Simulation summary

Crystal & Space group & System & Method & Remark & Result \\
\hline
SiO2 on Si(110) & - & Si atom (bonded to 3 O at 1.63 to 1.64 Å and 1 Si at 2.38 Å; 1.4 Å from the defect's centre; 5.4 Å into the amorphous SiO2 from the interface) at an O vacancy (charge 0; 4.7 Å into the amorphous SiO2 from the interface) in a stack & HSE06 hybrid DFT & one small model of the interface & q_Si (IAO, ground state) 1.37 e \\
amorphous In-Ga-Zn oxide (In:Ga:Zn = 1:1:4) & - & O atom (bonded to 1 In and 3 Zn at 1.91 to 2.17 Å), defect-free, quenched sample 2 & HSE06 on r2SCAN geometries & such values missed their lab check; a learned potential made the glass & ¹⁷O C_Q -1.39 MHz \\
Rh(CH₃C(O)CHC(CH₂)O)(C₂H₄)₂* → Rh(C₂H₄)₂* + CH₃C(O)CHC(CH₂)O* on Rh(111) & - & - & harmonic transition-state theory on r2SCAN+rVV10//rev-vdW-DF2 & the same calculation in rev-vdW-DF2 missed its lab check on barriers; the slab's lower magnetic state isn't used & log₁₀ of the forward rate constant kf (s⁻¹) at 200 °C 9.6; log₁₀ of the forward rate constant kf (s⁻¹) at 300 °C 10.3; log₁₀ of the forward rate constant kf (s⁻¹) at 400 °C 10.8; 300 °C reverse rate constant per site at unit coverages, log10(k/s⁻¹) 9.1 \\
Σ31 (7-32)[11-2] symmetric tilt grain boundary in bcc W & - & - & LAK + Landauer transport & the same calculation in r2SCAN missed its lab check & specific resistance (resistance × area) 1.73 fΩ m²; mean electron reflection probability 56.3 %; conductance per area from the Landauer formula 0.3264 ×10¹⁵ S/m² \\
reaction ZrI4* + Si* → ZrI3* + SiI* on Si-terminated ZrSi2(021) (axes c < a < b) & - & - & harmonic transition-state theory on RPBE//rev-vdW-DF2 & - & lg(kf/s⁻¹) at 200 °C, site-normalised, unit coverages 4.6; lg(kf/s⁻¹) at 300 °C, site-normalised, unit coverages 5.9; lg(kf/s⁻¹) at 400 °C, site-normalised, unit coverages 6.9; 300 °C reverse rate constant per site at unit coverages, log10(k/s⁻¹) 3.0 \\
Mo & No. 229 & under a constant hydrostatic pressure of 4 GPa, in tension along [111], other stresses relaxed, stress and strain counted from the hydrostatic state & DFT (PBEsol) & - & tensile Cauchy stress σ at a strain of 15% 27.3 GPa; tensile Cauchy stress σ at a strain of 17.5% 30.0 GPa; tensile Cauchy stress σ at a strain of 20% 32.3 GPa; tensile Cauchy stress σ at a strain of 22.5% 33.7 GPa; tensile Cauchy stress σ at a strain of 25% 33.0 GPa \\
4H-SiC & - & substitutional Te on the C site (Te(C)), 4H polytype, quasi-cubic (k) C site, neutral, averaged over directions & PBEsol (partly with r2SCAN force constants) + T-matrix and Boltzmann transport & the same calculation in r2SCAN missed its lab check; from a small supercell, whose images affect the defect strongly & defect concentration for a 10% reduction in lattice thermal conductivity at 300 K 1.1e+18 cm^-3; defect concentration for a 50% reduction in lattice thermal conductivity at 300 K 2.7e+19 cm^-3 \\
gas-phase ion-pair formation e⁻ + Ru(allyl)I(CO) → Ru(allyl)(CO)⁺ + I⁻ + e⁻ & - & - & ωB97M-V//ωB97X-D3(BJ) & not checked against measurements & Eth (thermochemical, 0 K) 6.74 eV \\
amorphous Al₂O₃ with 7.2 OH/nm² & - & reaction O-H* + RuCpEt(CO)2 → O-Ru(C5H5)(CO)2* + C2H6 (RuCpEt(CO)2 = dicarbonyl(cyclopentadienyl)(ethyl)ruthenium), 1.11 nm² cell & HSE06-D3(BJ)//r2SCAN+rVV10 & not checked against measurements; one patch of a glass that a learned potential made; the slab has a lower form & reaction energy from the separated reactants to the adsorbed products -1.07 eV; overall energy change of reaction from isolated reactants to isolated products -0.84 eV; E_des of the gaseous product 0.23 eV \\
bcc Mo(110) / 7.1 Cl atoms per nm² / bcc W(110) junction & - & listed from the bottom up, strained by up to 0.3%, close-packed rows parallel & RPBE & the same calculation in r2SCAN missed its lab check; an idealized interface; a lower structure may exist & smallest work of separation among the possible fracture planes 0.79 J/m2 \\
baddeleyite-type HfO₂ & - & substitutional Mg on the Hf site (Mg(Hf)), charge 0, atom: Hf with 6 O at 2.04 to 2.20 Å, 3.7 Å from the defect & r2SCAN meta-GGA & - & QTAIM atomic charge of Hf in the ground state 2.61 e; change in Hf Bader charge relative to the perfect crystal -0.04 e \\
rhombohedral InGaZnO₄ (R3m) with Zr substituting for 11.1% of the Ga (1.4×10²¹ dopants per cm³) & - & crystal with Ga and Zn in separate layers, periodic array of neutral dopants, at the undoped r2SCAN lattice, no spin-orbit coupling & HSE06 on r2SCAN geometries & not checked against measurements & free electrons per dopant 1; calculated undoped host band gap 2.995 eV \\
clean Si(001)-2×1 & - & band of the Si-H stretch of SiH3 bonded to Si (mixed with the symmetric Si-H stretch of SiH2 bonded to Ge and Si; 3 modes per cell) at the reacting site after the step Si2H6(g) → Si2H5* + H* (at neighbouring atoms of two dimers in one row (bare Si and bare Ge)), 2.4 nm² cell & r2SCAN+rVV10 & the product may have lower forms & d_avg of the bonds involved in the stretching mode 1.487 angstrom; Cartesian interatomic force constant along the bond 16.4 eV/Å² \\
amorphous SiO2 with 4.1 OH per nm² & - & reaction O-H* + MoCl5 → O-MoCl4* + HCl at a full inhibitor layer of pivalic acid (bound by tBuCOOH + OH* → C5H9O2* + H2O; 2.8 per nm²), less one molecule per cell,, 1.45 nm² cell & HSE06-D3(BJ)//r2SCAN+rVV10 & not checked against measurements; one patch of a glass that a learned potential made; the slab has a lower form & ETS relative to the separated reactants 0.01 eV; transition-state energy relative to the adsorbed state 1.13 eV; change in transition-state energy due to the inhibitor (inhibited − uninhibited, most favorable site on each) 0.52 eV; reaction energy from the separated reactants to the adsorbed products -0.46 eV; overall energy change of reaction from isolated reactants to isolated products -0.23 eV \\
gas-phase reaction TiCp2(OtBu)2 → TiCp2(OtBu) + OtBu & - & - & ωB97M-V//PBE0-D3(BJ) & not checked against measurements & reaction enthalpy for bond cleavage at 298 K 250.2 kJ mol⁻¹; reaction Gibbs free energy at 298 K and 1 bar 188 kJ mol⁻¹; reaction Gibbs free energy at 500 K and 1 bar 145 kJ mol⁻¹; reaction Gibbs free energy at 700 K and 1 bar 103 kJ mol⁻¹ \\
Si–O bond scission by OH⁻(aq) in the As-doped oxide cluster model SiF₃-OAs(OH)₂ & - & 3 further explicit waters, etchant at 1 mol/L, associative path & ωB97M-V/SMD//B3LYP-D4 & this method missed its lab check & G(INT3, adduct) − G(separated reactants) at 25 °C -37.1 kJ mol⁻¹; Gibbs free energy of the fourth intermediate (adduct) relative to the separated reactants at 25 °C -12.7 kJ mol⁻¹; Gibbs free energy change from the separated reactants to the product complex at 25 °C -69.0 kJ mol⁻¹ \\
gas-phase conversion of NbF₅ to Nb(SiH₃)F₄ via silylation by Si₂H₆ with release of SiH₃F & - & - & ωB97M-V//ωB97X-D3(BJ) & not checked against measurements; part of the path wasn't followed, so the barrier may be higher & relative enthalpy ΔH of the singlet TS at 298 K (separated reactants as zero) 95.3 kJ mol⁻¹ \\
TaN(001)/a-Al₂O₃/TaN(001) stack & - & interface 1 & r2SCAN meta-GGA & one small model of the interface & metal gate/oxide interface bond density for N-Al bonds 4.8 per nm²; mean length of N-Al bonds joining the electrode to the oxide 1.94 angstrom; metal gate/oxide interface bond density for Ta-O bonds 9.6 per nm²; mean length of Ta-O bonds joining the electrode to the oxide 2.18 angstrom \\
amorphous In-Ga-Zn oxide (In:Ga:Zn = 3:1:1) & - & Zn atom (neighbours O at 2.04, 2.08, 2.11 and 2.13 Å; H at 1.67 Å; nearest metal Zn at 2.92 Å; 1.67 Å from the defect) at interstitial H (charge -1; as H on metal; nearest metals Zn at 1.7 Å, In at 1.9 Å, In at 3.0 Å, In at 3.3 Å and Ga at 3.4 Å) & r2SCAN meta-GGA & not checked against measurements; a learned potential made the glass; usually not the lowest form at this charge; without the cell's charged background, about 0.2 eV higher per unit of positive charge; with the core hole its sign may differ & Zn 1s binding energy shift without final-state effects, relative to the Zn average in the defect-free film 0.61 eV; initial-state zinc 1s core-electron binding energy minus that of the same atom without the defect 0.41 eV \\
amorphous phase of In-Ga-Zn-O with 4:1:1 cation stoichiometry & - & In atom (bonded to 6 O; 2.44 Å from the defect) at interstitial H (charge +1; as a hydroxyl; nearest metals In at 2.4 Å, In at 2.8 Å, In at 2.8 Å, In at 2.9 Å and Ga at 3.0 Å) & LAK on r2SCAN geometries & such values missed their lab check, which had only other elements; a learned potential made the glass & indium-115 quadrupolar coupling C_Q -220 MHz \\
gaseous CHCl2Br⁻ & - & doublet, in loosely held pieces, anion of: bromodichloromethane & ωB97X-D3(BJ) & - & interatomic distance d(C-H) 1.097 angstrom; shortest carbon–chlorine distance 1.706 angstrom; interatomic distance d(C-Br) 3.518 angstrom \\
InGaZnO₄ & No. 10 & substitutional Os on the Ga site (Os(Ga)), Ga and Zn ordered in rows, charge +3, spin 1, about Cs symmetry, nucleus: O with 1 Ga at 1.93 Å, 1 Os at 2.06 Å and 2 Zn at 2.10 Å, 2.06 Å from the atom with the most spin & HSE06 hybrid DFT & the sign means little, as η is near 1 & eQV_zz/h at the ¹⁷O nucleus 2.59 MHz; asymmetry parameter of the electric-field-gradient (EFG) tensor 1 \\
isolated system of one neutral osmium atom and one neutral bismuth atom & - & lowest electronic state found, positive if the Bi end is positive & scalar-relativistic r2SCAN & - & dipole moment at a separation of 0.45 Å -0.32 D; dipole moment at a separation of 0.5 Å 1.81 D; dipole moment at a separation of 0.6 Å 2.50 D; dipole moment at a separation of 0.7 Å 3.54 D; dipole moment at a separation of 0.8 Å 3.34 D; dipole moment at a separation of 0.9 Å 2.98 D \\
substitutional N on the O site in amorphous In-Zn-O (In:Zn = 1:2) & - & at an O site originally bonded to Zn at 1.88 Å, In at 2.03 Å, In at 2.05 Å & DD-PBE0 & a learned potential made the glass; not checked against measurements, and a related check on crystals missed; one site in one model & trap depth Ec − Et (1-/1+) 1.03 eV; trap level Et − Ev (1-/1+) 1.66 eV \\